Computed values

At the r²SCAN level, the A15 Zr3Au (211) surface shows a γ_surf of 1.83 J m-2.

According to r²SCAN, Ag2CdO4 (space group I41/amd) has a ΔEf of -0.35 eV/atom.

At the r²SCAN level, ZnPtF6 (space group R-3) shows an elastic shear modulus of 27 GPa and an elastic modulus (E) of 67 GPa.

According to r2SCANh, of the electrons alone, at long wavelengths, Mg2Ti3O8 (space group P63mc) has a birefringence δ of 0.417 and a real part of the refractive index of 2.079.

At the r2SCAN+rVV10 level, MgHgZn2Se4 (space group I-42m) shows a net magnetization of 0.00 Bohr magnetons per atom.

At the DD-r2SCANH with spin-orbit coupling level, Lu2WO6 (space group P2/c) shows a DD-r²SCANH direct–fundamental gap difference Eg,dir − Eg of 0.00 eV.

According to r²SCAN, ordered Ta0.5Nb2.5C2 (space group C2/m) has a ΔEf of -0.61 eV/atom.

According to phonons alone in r2SCAN, at 300 K, V2CAs (space group P63/mmc) has a r2SCAN electron mean free path at 300 K of 4.4 nm.

According to HSEsol, chalcopyrite copper aluminum ditelluride has a net magnetization of 0.00 Bohr magnetons per atom.

According to PBEsol, InGaTe3 (space group Cc) has a B0 of 25 GPa.

According to r²SCAN, the Th5Rh2 (201) surface (space group C2/c) has a work function φ of 3.24 eV.

According to the Bethe-Salpeter equation for an X-ray absorption spectrum (on r2SCAN's bands), CsLa2AgS4 (space group Cmcm) (element: S, site: S1) (remark: at one of S's 3 sites) has a S K-edge XANES first-peak cross section (BSE) of 0.24 Mb.

At the DD-RSH-CAM with spin-orbit coupling level, Mg2GaSbO6 (space group R3) shows a computed energy band gap of 6.00 eV.

At the r2SCANh level, Ta3O7F (space group Cmm2) shows an atomic volume of 12.0 A^3/atom.

At the HSE06 level, Cs3Cu3P2 (space group R-3m) shows a computed energy band gap of 1.86 eV.

According to r2SCAN+U, Cu11Mn13O32 (space group C2/m) has a net magnetization of 0.68 Bohr magnetons per atom.